Cl⁺ fragment ion production via e⁻ + SnCl<sub>3</sub>(NH<sub>2</sub>) → SnCl<sub>2</sub>(NH<sub>2</sub>) + Cl⁺ + 2e⁻ in the gas phase was studied in CCSD(T)//ωB97X-D3(BJ) (remark: not checked against measurements), where its 0 K thermochemical limit for the reaction equals 16.54 eV. the gas-phase dissociative electron attachment e⁻ + FeCl(CO)2 → Fe(CO)2⁻ + Cl was studied in B2GP-PLYP-D3(BJ)//ωB97X-D3(BJ) (remark: not checked against measurements; a ground state's spin is unsure; spin-contaminated), where its 0 K thermochemical limit for the reaction equals 3.29 eV. dissociative electron ionisation of an isolated ZrCl<sub>4</sub>(NH<sub>3</sub>) molecule into ZrCl<sub>3</sub>(NH<sub>3</sub>)⁺, atomic chlorine and 2 outgoing electrons was studied in r²SCAN-D4//ωB97X-D3(BJ) (remark: not checked against measurements), where its 0 K thermochemical limit for the reaction equals 10.98 eV. Within CCSD(T)//ωB97X-D3(BJ), the electron-impact fragmentation of RhF<sub>2</sub>Cl gas into the cation RhF<sub>2</sub>⁺ and the atomic anion Cl⁻ (remark: not checked against measurements) is found to have a 0 K thermochemical limit for the reaction of 9.28 eV. Within CCSD(T)//ωB97X-D3(BJ), O⁻ production by DEA to gas-phase SbO<sub>2</sub> with SbO as the neutral fragment (remark: not checked against measurements) is found to have a 0 K thermochemical limit for the reaction of 1.59 eV. Within r²SCAN-D4//ωB97X-D3(BJ), the gas-phase dissociative electron attachment e⁻ + InMe(OiPr) → In(OiPr) + CH3⁻ (remark: not checked against measurements) is found to have a 0 K thermochemical limit for the reaction of 0.78 eV. Within ωB97M-V//ωB97X-D3(BJ), the gas-phase dissociative ionization e⁻ + HfF4(C2H4) → HfF4⁺ + C2H4 + 2 e⁻ (remark: not checked against measurements) is found to have a 0 K thermochemical limit for the reaction of 14.40 eV. loss of neutral SiH<sub>3</sub> on electron ionization of gas-phase P(SiH<sub>3</sub>) to leave P⁺ and 2 free electrons was studied in PBE0-D3(BJ)//ωB97X-D3(BJ) (remark: not checked against measurements), where its 0 K thermochemical limit for the reaction equals 13.21 eV. the gas-phase dissociative ionization e⁻ + CrO2H(OiPr) → CrO2H⁺ (rearranged) + OiPr + 2 e⁻ was studied in PBE0-D3(BJ)//ωB97X-D3(BJ) (remark: not checked against measurements; the double hybrid and the other functionals disagree), where its 0 K thermochemical limit for the reaction equals 10.62 eV. Within PBE0-D3(BJ)//ωB97X-D3(BJ), the gas-phase dissociative electron attachment e⁻ + nacnac → CH3NC(CH3)CHCCH3⁻ + NMe (parent molecule: the neutral radical of the N,N'-dimethyl-2,4-pentanediiminato ligand) (remark: not checked against measurements) is found to have a 0 K thermochemical limit for the reaction of 3.01 eV. Within r²SCAN-D4//ωB97X-D3(BJ), the gas-phase dissociative ionization e⁻ + SiF2(OSiH3) → SiF(OSiH3)⁺ + F + 2 e⁻ (remark: not checked against measurements) is found to have a 0 K thermochemical limit for the reaction of 14.05 eV. Within B2GP-PLYP-D3(BJ)//ωB97X-D3(BJ), the gas-phase dissociative electron attachment e⁻ + YCl3(NCMe) → YCl3⁻ + MeCN (NCMe: acetonitrile) (remark: not checked against measurements) is found to have a 0 K thermochemical limit for the reaction of -0.11 eV.